PBE0-D3(BJ)//ωB97X-D3(BJ) run on bimolecular oxidative-addition reaction between Pt(CH₃)₂(CO)₂(g) and SiH₂Cl₂(g) producing PtH(SiHCl₂)(CH₃)₂(CO)₂(g) (remark: the same calculation in ωB97M-V missed its lab check on transition metals' reaction enthalpies) finished: ΔH of reaction at 298 K = 8.4 kJ mol⁻¹
r2SCAN-D4//ωB97X-D3(BJ) run on the gas-phase protolysis RuH2F3 + H2 → RuH3F2 + HF (remark: the same calculation in ωB97M-V missed its lab check on transition metals' reaction enthalpies; a species has a lower, rearranged form; a species is a high-lying doublet, not what would really form) finished: ΔH of reaction at 298 K = -104.1 kJ mol⁻¹
r2SCAN-D4//ωB97X-D3(BJ) run on gas-phase oxidative addition Ru(Me-amd)2(CO) + N2H4 → Ru(Me-amd)2(NH2)2(CO), Me-amd: N,N'-dimethylacetamidinate (remark: the same calculation in ωB97M-V missed its lab check on transition metals' reaction enthalpies; a species has a lower, rearranged form) finished: ΔH of reaction at 298 K = -50.7 kJ mol⁻¹
PBE0-D3(BJ)//ωB97X-D3(BJ) run on gas-phase conversion of MoH(O)₂Br to MoH₂(O)₂ via protonolysis by H₂ with release of HBr (remark: the same calculation in ωB97M-V missed its lab check on transition metals' reaction enthalpies) finished: ΔH of reaction at 298 K = 143.6 kJ mol⁻¹
PW6B95-D3(BJ)//ωB97X-D3(BJ) run on gas-phase conversion of TiF₂I₂ to TiF₃I via protonolysis by HF with release of HI (remark: the same calculation in ωB97M-V missed its lab check on transition metals' reaction enthalpies) finished: ΔH of reaction at 298 K = -33.1 kJ mol⁻¹
ωB97M-V//ωB97X-D3(BJ) run on the gas-phase oxidative addition RhCl(CO)2 + HBr → RhHBrCl(CO)2 (remark: this method missed its lab check on transition metals' reaction enthalpies) finished: ΔH of reaction at 298 K = -61.8 kJ mol⁻¹, Gibbs free energy of reaction at 100 °C and 1 bar = -8.0 kJ mol⁻¹, Gibbs free energy of reaction at 200 °C and 1 bar = 6.8 kJ mol⁻¹, Gibbs free energy of reaction at 300 °C and 1 bar = 21.5 kJ mol⁻¹, Gibbs free energy of reaction at 400 °C and 1 bar = 36.2 kJ mol⁻¹
PW6B95-D3(BJ)//ωB97X-D3(BJ) run on bimolecular oxidative-addition reaction between Ni(CO)₃(g) and H₂S(g) producing NiH(SH)(CO)₃(g) (remark: the same calculation in ωB97M-V missed its lab check on transition metals' reaction enthalpies; a species has a lower, rearranged form) finished: ΔH of reaction at 298 K = 50.7 kJ mol⁻¹
PBE0-D3(BJ)//ωB97X-D3(BJ) run on bimolecular oxidative-addition reaction between RhH(PF₃)₃(g) and NH₃(g) producing RhH₂(NH₂)(PF₃)₃(g) (remark: the same calculation in ωB97M-V missed its lab check on transition metals' reaction enthalpies; a species has a lower, rearranged form; a species is a high-lying triplet, not what would really form) finished: ΔH of reaction at 298 K = 254.4 kJ mol⁻¹
r2SCAN-D4//ωB97X-D3(BJ) run on bimolecular oxidative-addition reaction between PtCl₂(CO)(g) and HF(g) producing PtHCl₂F(CO)(g) (remark: the same calculation in ωB97M-V missed its lab check on transition metals' reaction enthalpies; a species has a lower, rearranged form) finished: ΔH of reaction at 298 K = 32.9 kJ mol⁻¹
r2SCAN-D4//ωB97X-D3(BJ) run on gas-phase abstraction by F from Rh(N,N'-dimethylacetamidinate)(CO)₂, giving Rh(CH₃NC(CH₃)NCH₂)(CO)₂ + HF, Me-amd: N,N'-dimethylacetamidinate (remark: the same calculation in ωB97M-V missed its lab check on transition metals' reaction enthalpies) finished: ΔH of reaction at 298 K = -216.3 kJ mol⁻¹
r2SCAN-D4//ωB97X-D3(BJ) run on the gas-phase ligand exchange GeH2Cl2 + AlH3 → GeH3Cl + AlH2Cl (remark: not checked against measurements) finished: ΔH of reaction at 298 K = -96.3 kJ mol⁻¹
ωB97M-V//ωB97X-D3(BJ) run on silylation channel of the gas-phase ReF₆ + Si₂H₆ reaction leading to Re(SiH₃)F₅ + SiH₃F (remark: not checked against measurements; strong spin-orbit coupling is left out) finished: ΔH of reaction at 298 K = -86.1 kJ mol⁻¹, Gibbs free energy of reaction at 100 °C and 1 bar = -92.2 kJ mol⁻¹, Gibbs free energy of reaction at 200 °C and 1 bar = -93.4 kJ mol⁻¹, Gibbs free energy of reaction at 300 °C and 1 bar = -94.4 kJ mol⁻¹, Gibbs free energy of reaction at 400 °C and 1 bar = -95.3 kJ mol⁻¹
CCSD(T)//ωB97X-D3(BJ) run on gas-phase conversion of Ga(CH₃)₂Cl to Ga(CH₃)Cl₂ via protonolysis by HCl with release of CH₄ finished: ΔH of reaction at 298 K = -121.1 kJ mol⁻¹
r2SCAN-D4//ωB97X-D3(BJ) run on VCl₄ + SiF₂ → V(SiClF₂)Cl₃ (insertion, gas phase) (remark: the same calculation in ωB97M-V missed its lab check on transition metals' reaction enthalpies) finished: ΔH of reaction at 298 K = -121.0 kJ mol⁻¹
r2SCAN-D4//ωB97X-D3(BJ) run on bimolecular oxidative-addition reaction between Mo(C₆H₆)(CO)₂(g) and CH₄(g) producing MoH(C₆H₆)(CH₃)(CO)₂(g) (remark: the same calculation in ωB97M-V missed its lab check on transition metals' reaction enthalpies; the path may end in a higher isomer of the product) finished: ΔH of reaction at 298 K = -12.9 kJ mol⁻¹
ωB97M-V//ωB97X-D3(BJ) run on vapor-phase conversion of SiH₂I₂ and Al(CH₃)₂Cl into SiHClI₂ and AlH(CH₃)₂ by exchange of ligands (remark: not checked against measurements) finished: ΔH of reaction at 298 K = 83.8 kJ mol⁻¹, Gibbs free energy of reaction at 100 °C and 1 bar = 82.2 kJ mol⁻¹, Gibbs free energy of reaction at 200 °C and 1 bar = 81.8 kJ mol⁻¹, Gibbs free energy of reaction at 300 °C and 1 bar = 81.4 kJ mol⁻¹, Gibbs free energy of reaction at 400 °C and 1 bar = 80.9 kJ mol⁻¹
ωB97M-V//ωB97X-D3(BJ) run on vapor-phase exchange reaction of SiH(CH₃)₂(N(CH₃)₂) with Al(CH₃)₃ producing Si(CH₃)₃(N(CH₃)₂) and AlH(CH₃)₂ (remark: not checked against measurements) finished: ΔH of reaction at 298 K = -4.1 kJ mol⁻¹, Gibbs free energy of reaction at 100 °C and 1 bar = -2.0 kJ mol⁻¹, Gibbs free energy of reaction at 200 °C and 1 bar = -1.9 kJ mol⁻¹, Gibbs free energy of reaction at 300 °C and 1 bar = -1.9 kJ mol⁻¹, Gibbs free energy of reaction at 400 °C and 1 bar = -1.9 kJ mol⁻¹
r2SCAN-D4//ωB97X-D3(BJ) run on bimolecular oxidative-addition reaction between Ru(CH₂CHCHCH₂)(CO)₂(g) and SiH₂Cl₂(g) producing RuH(CH₂CHCHCH₂)(SiHCl₂)(CO)₂(g) (remark: the same calculation in ωB97M-V missed its lab check on transition metals' reaction enthalpies; a species has a lower, rearranged form; the bond is only partly broken in the product) finished: ΔH of reaction at 298 K = -128.3 kJ mol⁻¹
CCSD(T)//ωB97X-D3(BJ) run on gas-phase conversion of In(CH₃)(NH₂)₂ to In(NH₂)₃ via protonolysis by NH₃ with release of CH₄ finished: ΔH of reaction at 298 K = -23.2 kJ mol⁻¹
PBE0-D3(BJ)//ωB97X-D3(BJ) run on gas-phase reaction Hf(N(CH3)2)3Cp + cyclo[NHSiH2NHSiH2] → Hf(NHSiH2NHSiH2N(CH3)2)(N(CH3)2)2Cp, second reactant: a molecular model of a silazane ring of two Si; surface modeled: silicon nitride (remark: not checked against measurements; a structure keeps a stray imaginary mode) finished: ΔH of reaction at 298 K = -124.7 kJ mol⁻¹
r2SCAN-D4//ωB97X-D3(BJ) run on gas-phase reaction Ta(N(CH₃)₂)5 + H₂O₂ → Ta(N(CH₃)₂)4(OOH) + HN(CH₃)₂ (remark: the same calculation in ωB97M-V missed its lab check on transition metals' reaction enthalpies) finished: ΔH of reaction at 298 K = -82.2 kJ mol⁻¹
CCSD(T)//ωB97X-D3(BJ) run on gas-phase conversion of SiClF₂CH₃ to SiClF₃ via protonolysis by HF with release of CH₄ finished: ΔH of reaction at 298 K = -131.2 kJ mol⁻¹
PW6B95-D3(BJ)//ωB97X-D3(BJ) run on the gas-phase oxidative addition Rh(CH2CHCH2)(CO)2 + Cl2 → Rh(CH2CHCH2)Cl2(CO)2 (remark: the same calculation in ωB97M-V missed its lab check on transition metals' reaction enthalpies) finished: ΔH of reaction at 298 K = -199.4 kJ mol⁻¹
PW6B95-D3(BJ)//ωB97X-D3(BJ) run on gas-phase protolytic ligand exchange between GaF₃ and CH₃C(O)OH forming Ga(CH₃C(O)O)F₂ and HF finished: ΔH of reaction at 298 K = -60.4 kJ mol⁻¹
CCSD(T)//ωB97X-D3(BJ) run on gas-phase conversion of InF₃ to InBrF₂ via protonolysis by HBr with release of HF finished: ΔH of reaction at 298 K = -82.5 kJ mol⁻¹
PBE0-D3(BJ)//ωB97X-D3(BJ) run on the gas-phase ligand exchange HfH(CH3O)3 + AlH3 → HfH2(CH3O)2 + AlH2(CH3O) (remark: not checked against measurements) finished: ΔH of reaction at 298 K = 48.4 kJ mol⁻¹
PW6B95-D3(BJ)//ωB97X-D3(BJ) run on gas-phase ligand exchange MoHCp(CO)3 + SiH3N(CH3)2 → Mo(N(CH3)2)Cp(CO)3 + SiH4 (remark: not checked against measurements) finished: ΔH of reaction at 298 K = 115.6 kJ mol⁻¹
r2SCAN-D4//ωB97X-D3(BJ) run on gas-phase oxygen atom transfer reaction RhH(PF₃)₃ + N₂O → RhH(O)(PF₃)₃ + N₂ (remark: the same calculation in ωB97M-V missed its lab check on transition metals' reaction enthalpies; a species has a lower, rearranged form; a species is a high-lying triplet, not what would really form) finished: ΔH of reaction at 298 K = 4.0 kJ mol⁻¹
ωB97M-V//ωB97X-D3(BJ) run on ReCl₅ + SiF₂ → Re(SiClF₂)Cl₄ (insertion, gas phase) (remark: this method missed its lab check on transition metals' reaction enthalpies; strong spin-orbit coupling is left out) finished: ΔH of reaction at 298 K = -189.6 kJ mol⁻¹, Gibbs free energy of reaction at 100 °C and 1 bar = -131.3 kJ mol⁻¹, Gibbs free energy of reaction at 200 °C and 1 bar = -114.7 kJ mol⁻¹, Gibbs free energy of reaction at 300 °C and 1 bar = -98.1 kJ mol⁻¹, Gibbs free energy of reaction at 400 °C and 1 bar = -81.6 kJ mol⁻¹
PW6B95-D3(BJ)//ωB97X-D3(BJ) run on vapor-phase conversion of RuHCl₃ and AlH₃ into RuH₂Cl₂ and AlH₂Cl by exchange of ligands (remark: not checked against measurements; a ground state's spin is unsure) finished: ΔH of reaction at 298 K = -152.9 kJ mol⁻¹
ωB97M-V//ωB97X-D3(BJ) run on the gas-phase protolysis SiF3NH2 + NH3 → SiF2(NH2)2 + HF finished: ΔH of reaction at 298 K = 70.8 kJ mol⁻¹, Gibbs free energy of reaction at 100 °C and 1 bar = 75.7 kJ mol⁻¹, Gibbs free energy of reaction at 200 °C and 1 bar = 76.5 kJ mol⁻¹, Gibbs free energy of reaction at 300 °C and 1 bar = 76.9 kJ mol⁻¹, Gibbs free energy of reaction at 400 °C and 1 bar = 77.1 kJ mol⁻¹
PBE0-D3(BJ)//ωB97X-D3(BJ) run on the gas-phase silylation Mo(CH2CHCH2)Cp(CO)2 + SiH2Cl2 → Mo(SiHCl2)Cp(CO)2 + CH3CHCH2 (remark: not checked against measurements; an atom bridges the metal and another atom in the product) finished: ΔH of reaction at 298 K = 0.0 kJ mol⁻¹